Computed values

RPBE//rev-vdW-DF2 run on WBr* → W* + Br* on tetragonal WSi₂(112), Si termination plus 14.5 Si/nm² preadsorbed, periodic surface cell of 1.24 square nanometres (remark: an adsorbed state may be short-lived; the barrier may be too high, as the path starts above the reactants' lowest state; the search may have missed a lower arrangement of the layer) finished: reverse activation barrier from the separately adsorbed products = 0.87 eV
r²SCAN+rVV10//rev-vdW-DF2 run on SiH₄(ads) → SiH₃(ads) + H(ads) on Si-terminated PtSi(011), axes b < a < c, at an Pt precoverage of 17.7 nm⁻², periodic surface cell of 1.58 square nanometres (remark: the same calculation in rev-vdW-DF2 missed its lab check on clean surfaces' barriers; a bond is so stretched that an adsorbate may be little more than its pieces; the saddle has no imaginary mode on a rigid slab) finished: reverse activation barrier from the separately adsorbed products = 2.07 eV
optB88-vdW//rev-vdW-DF2 run on reaction AlH(CH3)2* → AlH(CH3)* + CH3* on Al-terminated γ-TiAl(110) precovered with 4.4 N(CH3)2 per nm², periodic surface cell of 1.37 square nanometres (remark: the same calculation in rev-vdW-DF2 missed its lab check on clean surfaces' barriers; the layer rearranges into a higher form than its reference, and a lower one may exist; only an estimate, as no saddle converged; further bonds break past the saddle) finished: reverse activation barrier from the separately adsorbed products = 1.52 eV, energy of the transition state relative to the gas-phase reactant = -0.15 eV
rev-vdW-DF2 run on N₂H₄* → NH₂NH* + H* on Ir(111) precovered with 2.9 CH₂CHCH₂/nm², periodic surface cell of 1.03 square nanometres (remark: this method missed its lab check on clean surfaces' barriers; the layer rearranges into a higher form than its reference, and a lower one may exist) finished: reverse activation barrier from the separately adsorbed products = 1.09 eV
rev-vdW-DF2 run on loss of Cl from SiH₃Cl* giving SiH₃* + Cl* on Si-terminated MnP-type RhSi(011), axes b < a < c, pre-dosed with 12.6 Si per nm², periodic surface cell of 1.58 square nanometres (remark: this method missed its lab check on clean surfaces' barriers; the surface itself rearranges; the search may have missed a lower arrangement of the layer) finished: reverse activation barrier from the separately adsorbed products = 1.27 eV
rev-vdW-DF2 run on SiH₃Cl* dissociation into SiH₃* and Cl* on the Si-terminated (112) surface of tetragonal MoSi₂ with 6.5 preadsorbed Br atoms per nm², periodic surface cell of 1.24 square nanometres (remark: this method missed its lab check on clean surfaces' barriers; the surface itself rearranges; the layer rearranges into a higher form than its reference, and a lower one may exist; the layer has a lower arrangement that the search missed; the barrier may be too high, as the path starts above the reactants' lowest state) finished: reverse activation barrier from the separately adsorbed products = 1.87 eV
optB88-vdW//rev-vdW-DF2 run on decomposition of adsorbed HCOOH to adsorbed HCO and adsorbed OH on Mo(321) with 7.2 preadsorbed Cl atoms per nm², periodic surface cell of 1.11 square nanometres (remark: the same calculation in rev-vdW-DF2 missed its lab check on clean surfaces' barriers) finished: reverse activation barrier from the separately adsorbed products = 1.95 eV, energy of the transition state less that on the clean surface, both relative to the gas = 0.95 eV
r²SCAN+rVV10//rev-vdW-DF2 run on SiH₂I₂(ads) → SiHI₂(ads) + H(ads) over Cp-precovered (1.9 per nm²) Co/Si-terminated CoSi(100), periodic surface cell of 1.56 square nanometres (remark: the same calculation in rev-vdW-DF2 missed its lab check on clean surfaces' barriers; the slab's lower magnetic state isn't used) finished: reverse activation barrier from the separately adsorbed products = 0.57 eV, energy of the transition state relative to the gas-phase reactant = -2.28 eV
RPBE//rev-vdW-DF2 run on the reaction Si3H8* → SiH3SiH2* + SiH3* on Ni/Si-terminated NiSi(111) precovered with 1.9 (Cp) per nm², 1.54 nm² cell finished: reverse activation barrier from the separately adsorbed products = 2.54 eV, energy of the transition state relative to the gas-phase reactant = 1.41 eV
r²SCAN+rVV10//rev-vdW-DF2 run on reaction Ru(Me-amd)2(CO)2* → Ru(CH3NC(CH3)NCH2)(Me-amd)(CO)2* + H* on Ru(0001) precovered with 12.6 Si per nm², 1.59 nm² cell, Me-amd: N,N'-dimethylacetamidinate (remark: the same calculation in rev-vdW-DF2 missed its lab check on clean surfaces' barriers; the surface itself rearranges; the layer rearranges into a higher form than its reference, and a lower one may exist; an adsorbed state may be short-lived; the layer has a lower arrangement that the search missed; the search may have missed a lower arrangement of the layer) finished: reverse activation barrier from the separately adsorbed products = 3.68 eV
rev-vdW-DF2 run on the reaction SiH2I2* → SiH2I* + I* on Si-terminated IrSi(011) (axes b < a < c) precovered with 19.1 Ir per nm², 1.57 nm² cell (remark: this method missed its lab check on clean surfaces' barriers; the surface itself rearranges; an adsorbed state may be short-lived; the saddle is mainly another motion than the bond's breaking) finished: reverse activation barrier from the separately adsorbed products = 2.21 eV
RPBE//rev-vdW-DF2 run on HCOOH* → COOH* + H* on Rh(211) precovered with 9.4 CO/nm², periodic surface cell of 1.07 square nanometres (remark: the layer rearranges into a higher form than its reference, and a lower one may exist; the barrier may be too high, as the path starts above the reactants' lowest state) finished: reverse activation barrier from the separately adsorbed products = 0.61 eV
r²SCAN+rVV10//rev-vdW-DF2 run on surface reaction SiH₂Cl₂* → SiHCl₂* + H* on the (110) face of CsCl-type RuSi with mixed Ru–Si termination and 3.1 preadsorbed PF₃ per nm², periodic surface cell of 0.97 square nanometres (remark: the same calculation in rev-vdW-DF2 missed its lab check on clean surfaces' barriers) finished: reverse activation barrier from the separately adsorbed products = 0.44 eV, energy of the transition state relative to the gas-phase reactant = -1.18 eV, energy of the transition state less that on the clean surface, both relative to the gas = 0.33 eV
r²SCAN+rVV10//rev-vdW-DF2 run on reaction Si2H6* → 2 SiH3* on Ni-terminated δ-Ni2Si(100) (axes b < a < c) precovered with 5.7 CO per nm², periodic surface cell of 1.05 square nanometres (remark: the same calculation in rev-vdW-DF2 missed its lab check on clean surfaces' barriers; the layer rearranges into a higher form than its reference, and a lower one may exist) finished: reverse activation barrier from the separately adsorbed products = 1.29 eV, energy of the transition state relative to the gas-phase reactant = -1.47 eV, energy of the transition state less that on the clean surface, both relative to the gas = 1.02 eV
optB88-vdW//rev-vdW-DF2 run on SiCl₄* → SiCl₃* + Cl* on N-precovered, Si-terminated Mo₃Si(110) (11.8 N/nm²), periodic surface cell of 1.35 square nanometres (remark: the same calculation in rev-vdW-DF2 missed its lab check on clean surfaces' barriers; the surface itself rearranges; the layer rearranges into a higher form than its reference, and a lower one may exist; the layer rearranges into a lower form than its reference; the layer has a lower arrangement that the search missed; counts from the reactant's rearranged layer; may include a further rebuilding of the surface) finished: reverse activation barrier from the separately adsorbed products = 2.25 eV
RPBE//rev-vdW-DF2 run on AlH(CH₃)₂* → Al(CH₃)₂* + H* on Al-terminated RuAl(100) with 2.5 EtCp nm⁻² preadsorbed, periodic surface cell of 1.61 square nanometres (remark: the layer rearranges into a higher form than its reference, and a lower one may exist; an adsorbed state may be short-lived; the search may have missed a lower arrangement of the layer) finished: reverse activation barrier from the separately adsorbed products = 0.13 eV